DFT results

## Co$_{2}$Al$_{3}$ [R$\bar{3}$m, no. 166]
MACE-MPA-0 (machine-learned potential) results
elastic tensor component C$_{44}$: 51.26 GPa
polycrystalline Poisson's ratio ν (Hill average): 0.312
speed of sound (longitudinal, polycrystalline): 6.306 km/s
shear sound speed (polycrystalline): 3.298 km/s
elastic Debye temperature θ$_{D}$: 467.6 K

## Hf$_{3}$Zr$_{3}$PdSb$_{2}$ [P31m, no. 157], neutral Pd-on-Zr antisite defect (Pd$_{Zr}$), 27 atoms per supercell
DFT-r2SCAN results
D(E) averaged from about 0.4 eV below to about 0.4 eV above E$_{F}$: 0.692 states/eV per atom

## CsRbNiBi$_{2}$ [Cmcm, no. 63]
DFT-r2SCAN results
mean nearest-neighbour (NN) distance of rubidium for a coordination number of 2: 3.272 angstrom

## WCo$_{2}$Ga [P4/mmm, no. 123], neutral Co-on-W antisite defect (Co$_{W}$), vs. pure elements, 32 atoms/cell
DFT-r2SCAN results
formation energy: 0.95 eV

## MnRu$_{5}$Ga$_{4}$ [P4/mmm, no. 123]
r2SCAN+rVV10 results
remark: doubtful: it includes the strain energy of another functional's geometry
enthalpy of formation: -0.32 eV/atom

## KAgZrF$_{6}$ [P312, no. 149], neutral K interstitial (K$_{i}$), 27 atoms per supercell
optB86b-vdW results
remark: doubtful: the run may have ended in a false, metastable or unconverged electronic or spin state
total spin magnetic moment of the cell: 0.001 μB
largest local spin magnetic moment μ$_{spin}$: 0.000 μB

## Ca$_{2}$Mg$_{3}$La [P4/mmm, no. 123], Sr-for-La substitution (Sr$_{La}$), 1 out of 4
vdW-DF-cx results
D(E) averaged from about 0.4 eV below to about 0.4 eV above E$_{F}$: 0.913 states/eV per atom

## TiVGe [P4/nmm, no. 129], (001) surface plane, t$_{film}$ = 7.0 Å
MVS results
D(E) averaged from about 0.2 eV below to about 0.2 eV above E$_{F}$: 0.883 states/eV per atom
spin polarization near the Fermi level: 55.75 %
largest local spin magnetic moment μ$_{spin}$: 0.772 μB

## PdNiGe [P4/nmm], Au substituting for Ni, 1 in 8
DFT-HSE06 results
substitutional energy: 1.74 eV

## TlHF$_{2}$ [I4/mcm, no. 140]
DFT-PBEsol results
frequency of the lowest Γ-point optical mode (negative values denote imaginary frequencies): 35.84 cm⁻¹

## LaRu2Ge2 [I4/mmm], (100) surface, 6.4 Å film
DFT-r2SCAN results
surface energy γ: 1.90 J m⁻²

## Ag$_{3}$Cu$_{2}$Al$_{3}$ [P3m1, no. 156], neutral Cu-on-Al antisite defect (Cu$_{Al}$) (next to 3 Ag and 9 Al), vs. pure elements, 32 atoms/cell
DFT-HSE06 results
remark: doubtful: it includes the strain energy of another functional's geometry
formation energy: -0.27 eV